Compound & Case & Functional & Shortest nonbonded distance from Br of the adsorbed species to Al of the substrate surface [Å] & Largest Δd(Br-Br) on adsorption [Å] \\
\hline
Br$_2$ on fluorinated α-Al$_2$O$_3$(0001) with 15.3 bridging F/nm² & intact molecule, surface coverage 0.73 nm^-2 & r2SCAN+rVV10 & 3.98 & 0.001 \\